Computed values

Crystal; Space group; Functional; Result
NdPSe4; P-1; r2SCAN+rVV10; "hole mass 13° off the (010) normal 0.93 m₀; m_h* at 22° from [101] 1.5 m₀; m_h* at 23° from [10−1] 13 m₀"
AlSe; R-3m; r2SCAN+rVV10; "hole effective mass in the ab plane 3.1 m₀; hole eff. mass (c direction) 0.20 m₀"
SrO2; P4_2/mnm; r2SCAN; hole effective mass in the ab plane 1.8 m₀
FrHTe; Amm2; r2SCAN+rVV10; "m_h* (∥ a) 0.56 m₀; hole eff. mass (c direction) 2.6 m₀; b-axis hole effective mass 3.2 m₀"
Hg2SnF6; P-1; r2SCAN+rVV10; "hole effective mass m_h* at 14° from [100] 2.5 m₀; hole eff. mass (23° from c) 4.0 m₀; hole mass 18° off the (010) normal 14 m₀"
W4PCl11; P1; r2SCAN+U+rVV10; "m_h* at 2° from [1−10] 3.7 m₀; hole eff. mass (6° from c) 13 m₀"
NaBaB5O9; P2_1/c; r2SCAN; "b-axis hole effective mass 19 m₀; m_h* at 17° from [101] 48 m₀"
Y3Ag3TiS8; R-3m; r2SCAN; "hole effective mass in the ab plane 0.76 m₀; hole eff. mass (c direction) 0.61 m₀"